Computed values

Formula & Symmetry & Theory & Remark & E$_{mix}$ (ref. TaNbO$_{5}$ and VNbO$_{5}$, both P2/m) [meV per atom] \\
\hline
monoclinic Nb$_{2}$VTaO$_{10}$ & Pm & TPSS & doubtful: it includes the strain energy of another functional's geometry & 2.773 \\